Within vdW-DF-cx, Tl₃Zn₃Ag₂ (space group R32) is found to have a formation enthalpy of 0.2 eV/atom.
SrBa4O5 (space group C2/m) was studied in r2SCAN (remark: doubtful: it includes the strain energy of another functional's geometry), where its formation enthalpy equals -2.7 eV/atom.
Within vdW-DF2, C₂H₁₀N₂Se₅ (space group P2₁2₁2) (remark: doubtful: it includes the strain energy of another functional's geometry) is found to have a formation enthalpy of 0.0 eV/atom.
Bi₂FeZr₆ (space group P-62m) was studied in rev-vdW-DF2 (remark: doubtful: it includes the strain energy of another functional's geometry), where its formation enthalpy equals -0.4 eV/atom.
OsTe₂Br₁₂ (space group C2/m) was studied in r2SCAN (remark: doubtful: it includes the strain energy of another functional's geometry), where its formation enthalpy equals -0.5 eV/atom.
Al₄InP₂As₃ (space group Imm2) was studied in SCAN, where its formation enthalpy equals -0.6 eV/atom.
Pd₃TeSe₅ (space group R3) was studied in HSE06+D3(BJ) (remark: doubtful: it includes the strain energy of another functional's geometry), where its formation enthalpy equals -0.3 eV/atom.
CdFe₂Mn (space group P4/mmm) was studied in PET-OMat-S (machine-learned potential), where its formation enthalpy equals 0.4 eV/atom.
Cd₃Ti₉CN₂ (space group P-3m1) was studied in MACE-MPA-0 (machine-learned potential), where its formation enthalpy equals -0.7 eV/atom.
Within SevenNet-l3i5 (machine-learned potential), La₃SO₃ (space group R-3) is found to have a formation enthalpy of -3.1 eV/atom.
Within rSCAN, ZnCN₂ (zinc carbodiimide) (space group R-3m) (remark: doubtful: it includes the strain energy of another functional's geometry) is found to have a formation enthalpy of -0.1 eV/atom.
Within LDA, Co₆ZrGe₄Si₂ (space group P-6m2) (remark: doubtful: it includes the strain energy of another functional's geometry) is found to have a formation enthalpy of -0.5 eV/atom.
Within PBEsol, Mg₃Pb₃S₂Se₄ (space group Cm) is found to have a formation enthalpy of -0.8 eV/atom.
Zn₃Lu₂Si (space group Fmmm) was studied in r2SCAN+SOC (remark: doubtful: it includes the strain energy of another functional's geometry), where its formation enthalpy equals -0.5 eV/atom.
MnAu3 (space group I4/mmm) was studied in MACE-MPA-0 (machine-learned potential) (remark: not the ground state), where its formation enthalpy equals -0.1 eV/atom.
Li₄Pt₅ (space group I4/mmm) was studied in LDA (remark: doubtful: it includes the strain energy of another functional's geometry), where its formation enthalpy equals -0.4 eV/atom.
Within r2SCAN, NiCo₄Fe (space group P6/mmm) is found to have a formation enthalpy of 0.0 eV/atom.
Within r2SCAN+rVV10, NbMoSe4 (space group P-3m1) is found to have a formation enthalpy of -0.9 eV/atom.
Within HSE06+D3(BJ), TaHfS₂Se₂ (space group C2/m) (remark: doubtful: it includes the strain energy of another functional's geometry) is found to have a formation enthalpy of -1.3 eV/atom.
ScPtCuSn (space group F-43m) was studied in HSE06 (remark: doubtful: it includes the strain energy of another functional's geometry), where its formation enthalpy equals -0.8 eV/atom.
Hf4InC3 (space group P63/mmc) was studied in PBEsol, where its formation enthalpy equals -0.9 eV/atom.
Within PBEsol, ZnMg₃S₃Te (space group Pm) is found to have a formation enthalpy of -1.1 eV/atom.
Within MACE-MPA-0 (machine-learned potential), AlFe₇ (space group I4/mmm) is found to have a formation enthalpy of -0.1 eV/atom.
Within PBEsol, Cu₄Ru₃Ta₃ (space group P3m1) is found to have a formation enthalpy of 0.3 eV/atom.